First-principles data

When a free-standing rutile (P42/mnm) TiO2(110) slab with 4 cation layers (2×1 supercell (38 Å²), on top and bottom faces alike 1 sets each of 3 O replaced by 2 N) is calculated with one-shot HSE06 on r²SCAN+rVV10 orbitals and geometries (remark: not checked against measurements; one-shot gaps come out too wide in this compound; the k-mesh can miss a band edge), the mean electron affinity of the two faces is 3.46 eV and the calculated bandgap (counting any surface states) is 3.72 eV.

When a free-standing HfO2 slab (parent phase: polar orthorhombic Pca21, orientation: (011), cation layers: 8) (bulk polarization along c, pristine surfaces) is calculated with r²SCAN+rVV10 (remark: not checked against measurements; it may have no barrier to the lower form; only metastable; the k-mesh can miss a band edge), the bulk-based EA of the positively polarized surface is 0.31 eV and the χ (bulk CBM, P⁻ surface) is 2.37 eV.

We ran one-shot HSE06 on r²SCAN+rVV10 orbitals and geometries on an M-phase (P21/c) Hf0.5Zr0.5O2 (111) film with 5 layers of metal ions and vacuum on both sides (cations ordered in alternating Hf and Zr planes, 3 HCl per surface, in-plane cell area 49 Å²) (remark: not checked against measurements; sensitive to the arrangement of H; the k-mesh can miss a band edge) and found that its χ (bulk CBM, two-surface average) is 4.33 eV.

We ran one-shot HSE06 on r²SCAN+rVV10 orbitals and geometries on a free-standing rutile (P42/mnm) SnO2(100) slab with 6 cation layers (2×1 supercell (30 Å²), on top and bottom faces alike 1 sets each of 3 O replaced by 2 N) (remark: not checked against measurements; the k-mesh can miss a band edge) and found that its χ (bulk CBM, two-surface average) is 4.95 eV.